rev-vdW-DF2 predicts that the reaction RuCp2* → Ru(cyclo[CCHCHCHCH])(Cp)* + H* on Al-terminated RuAl(100) precovered with 16.1 H per nm² (slab area 1.61 × 10⁻¹⁴ cm² per cell) (remark: the barrier may be too high, as the path starts above the reactants' lowest state; the barrier may be too low, as DFT didn't follow the whole path) has a C-H distance in the transition state (breaking bond) of 1.71 Å, a magnitude of the transition state's imaginary frequency (rigid slab) of 316 cm-1, a net Bader charge on the adsorbate in the transition state of 0.00 e and a zero-point correction to the forward barrier of -0.12 eV.
HSE gives a sulfur–sulfur defect pair (S_N–S_N) in w-AlN (charge -1, spin 1/2, about Cs symmetry, nucleus: Al with 4 N at 1.89 to 1.91 Å, 2.64 Å from the atom with the most spin, mean of 2 alike) a quadrupole coupling eQVzz/h of ²⁷Al of 1.34 MHz, a field-gradient asymmetry η of 0.69, a net spin on the atom (in its Voronoi cell) of 0.113 electrons, a net s spin on the atom (in its PAW sphere) of 0.001 electrons, a net p spin on the atom (in its PAW sphere) of 0.017 electrons and a net d spin on the atom (in its PAW sphere) of 0.015 electrons.
r2SCAN ΔSCF on r2SCAN+rVV10 geometries gives a P atom (bonded to 3 N, and to Cu of the surface) of intact adsorbed P(NMe2)3 on Cu(111) (clean surface) (adsorbed at a surface density of 1.14 × 10¹⁴ per cm²) (remark: its lab check passed, but had no case like this) a core-level P 2p3/2 binding energy (from the Fermi level, calibrated to one measured line) of 132.05 eV.
DD-RSH-CAM gives the ruthenium interstitial (Ru_i) in ordered Ga0.75Al0.25P (P-43m, No. 215) (ordered phase of the alloy) (remark: a lower state may be missing; this method missed its lab check on levels) a zero phonon line (electron capture at charge +1) of 1.32 eV, a relaxation energy (electron capture at charge +1) of 0.22 eV, a mean phonon energy (electron capture at charge +1) of 31 meV, a lower bound on the Huang Rhys factor (electron capture at charge +1) of 7.0, a classical barrier to nonradiative capture (electron capture at charge +1) of 1.36 eV and an emission peak if radiative (electron capture at charge +1) of 1.10 eV.
B3LYP-D4/C-PCM gives the intermediate in the aqueous cleavage of the Si-O bond of Si(OH)2-O in the ring Si(OH)2O(SiH2O) (a cluster model of strained SiO2) by H3PO4 with H3O⁺ (3 further explicit waters, etchant at 1 mol/L, its parts already together, associative path; at this point: adduct) a Si-O distance (bond to the leaving group) of 1.719 Å.
r2SCAN ΔSCF on r2SCAN+rVV10 geometries gives a Br atom (bonded to Ti) of intact adsorbed TiBr4 on Ir(111) surface with a 1/4 ML (2×2) oxygen overlayer in fcc hollow sites (adsorbed at a surface density of 0.98 × 10¹⁴ per cm²) (remark: not checked against measurements; at best metastable, as a reacted form is lower; a bond of the surface opens) a core-level Br 3d5/2 binding-energy shift (relative to Br bonded to Ti in gaseous TiBr4, after adding the adsorbate-free surface's work function) of -1.96 eV, an initial-state part of the Br 3d5/2 shift (relative to Br bonded to Ti in gaseous TiBr4, after adding the adsorbate-free surface's work function) of -0.20 eV and a final-state (screening) part of the Br 3d5/2 shift (relative to Br bonded to Ti in gaseous TiBr4, after adding the adsorbate-free surface's work function) of -1.76 eV.
HSE06-D3//r2SCAN+rVV10 gives CF4 on the chlorinated monoclinic HfO2(-111) slab, terminal Cl at 2.3 nm⁻² and bridging Cl at 6.9 nm⁻² (adsorbed without dissociation, 0.76/nm²) (remark: not checked against measurements) an adsorption energy (negative if bound) of -0.17 eV.
PBEsol on r2SCAN geometries gives a Ti vacancy (in the electrode's outer plane against the amorphous HfO2; nearest its centre are N at 2.1 Å, N at 2.2 Å and N at 2.2 Å) in a stack of a-HfO2/a-SiO2 between TiN(001) electrodes with 1.7 extra O atoms per nm² (remark: atoms' shifts narrowly missed their lab check; one small model of the interface; the stack has a lower, rebuilt form) an initial-state N 1s binding-energy shift caused by the defect (one atom 2.1 Å from the defect's centre) of -0.54 eV, an initial-state N 1s binding-energy shift caused by the defect (mean over 2 atoms 2.2 Å from the defect's centre, the lower in value of 2 sorts there) of -0.58 eV, an initial-state N 1s binding-energy shift caused by the defect (one atom 2.2 Å from the defect's centre, the higher in value of 2 sorts there) of -0.49 eV, an initial-state N 1s binding-energy shift caused by the defect (one atom 2.3 Å from the defect's centre) of -0.50 eV, an initial-state O 1s binding-energy shift caused by the defect (one atom 2.7 Å from the defect's centre) of -0.36 eV and an initial-state Ti 2p binding-energy shift caused by the defect (mean over 3 atoms 2.8 Å from the defect's centre) of 0.09 eV.
r²SCAN gives a lithium–silicon defect pair (Li_Ga–Si_Ga) in beta-Ga2O3 (C2/m, No. 12) (q = -1, 4-fold and 6-fold coordinated Ga sites, host Ga–O bond lengths 1.84–1.87 Å and 1.94–2.07 Å, respectively) (remark: such values missed their lab check, which had only other elements) an initial-state Ga 2p binding-energy shift from the perfect crystal (one atom 2.7 Å from the defect's centre, the lower in value of 2 sorts there) of -0.50 eV, an initial-state Ga 2p binding-energy shift from the perfect crystal (one atom 2.7 Å from the defect's centre, the higher in value of 2 sorts there) of -0.21 eV, an initial-state Ga 2p binding-energy shift from the perfect crystal (one atom 4.0 Å from the defect's centre, the 3rd highest in value of 3 sorts there) of -0.72 eV, an initial-state Ga 2p binding-energy shift from the perfect crystal (one atom 4.0 Å from the defect's centre, the 2nd highest in value of 3 sorts there) of -0.63 eV, an initial-state Ga 2p binding-energy shift from the perfect crystal (one atom 4.0 Å from the defect's centre, the highest in value of 3 sorts there) of 0.06 eV and an initial-state Ga 2p binding-energy shift from the perfect crystal (one atom 4.5 Å from the defect's centre) of -0.65 eV.
HSE06 on r2SCAN geometries predicts that an O atom (bonded to 3 In and 1 Zn at 2.03 to 2.22 Å) in amorphous multicomponent oxide with In, Ga and Zn cations in a mole ratio of 5:1:3 (defect-free, melt-quenched sample 6) (remark: such values missed their lab check; a learned potential made the glass) has a quadrupole coupling C_Q of ¹⁷O of -1.50 MHz.
RPBE//r2SCAN+rVV10 predicts that the reaction Hf(acac)* + F* + Hacac(g) → Hf(acac)2* + HF(g) at a top Hf atom (originally bonded to 6 F) on amorphous HfOF2 (1.39 nm² cell) (remark: not checked against measurements; a state may be metastable; one site of one small amorphous model) has a reaction energy of the ligand's uptake of 1.10 eV.
rev-vdW-DF2//r2SCAN+rVV10 gives the removal of one surface atom as CCl4(g) on H-covered 4H-SiC(0001) face (H:Si = 1:1 in the top layer) after 12.2 H per nm² are replaced by Cl (periodic surface cell, 0.98 nm² in area) (remark: not checked against measurements; a rebuilt layer, which a real surface needn't reach; an upper bound; on the hexagonally stacked one of this polytype's two terraces) a removal energy (at the easiest site found, with any ligands taken from the surface) of 10.48 eV.
HSE gives a carbon–oxygen defect pair (C_N–O_N) in BN (F-43m, No. 216) (charge +1, spin 1/2, about C1 symmetry, nucleus: C with 4 B at 1.53 to 1.72 Å, part of the defect and with the most spin) an isotropic ¹³C hyperfine coupling a of 10.9 MHz, an axial ¹³C hyperfine coupling b (A∥ = a + 2b) of 42.1 MHz, a net spin on the atom (in its Voronoi cell) of 0.357 electrons, a net s spin on the atom (in its PAW sphere) of 0.009 electrons and a net p spin on the atom (in its PAW sphere) of 0.233 electrons.
GGA-PBEsol gives interphase-boundary diffusion of F along coincidence-matched Rh(111)/N-terminated WC-prototype TaN(0001) (surface cell ratio 16:13, misorientation 13.9°, ε1 = 1.5% and ε2 = 1.5% in TaN) (remark: the same calculation in r2SCAN missed its lab check; an idealized interface; some host atoms leave their sites in the lowest form; the defect probably lies lower away from the interface) a migration barrier of the interstitial F (along [-101]) of 0.94 eV and a migration barrier of the interstitial F (along [1-21]) of 0.94 eV.
DD-RSH-CAM gives a copper substitutional on yttrium (Cu_Y) in Y3Al5O12 garnet (remark: this method missed its lab check on levels) a zero phonon line (electron capture at charge 0) of 5.47 eV, a relaxation energy (electron capture at charge 0) of 1.58 eV, a mean phonon energy (electron capture at charge 0) of 68 meV, a lower bound on the Huang Rhys factor (electron capture at charge 0) of 23.4, a classical barrier to nonradiative capture (electron capture at charge 0) of 2.39 eV and an emission peak if radiative (electron capture at charge 0) of 3.89 eV.
RPBE predicts that a 6-atom Zn cluster on Ti(0001) (unreacted with the surface) (remark: the same calculation in r2SCAN+rVV10 missed its lab check; a larger cell may hold a lower, longer shape; the slab's magnetism may be an artefact) has an energy of the heaped or upright form less the flat-lying form of 0.65 eV.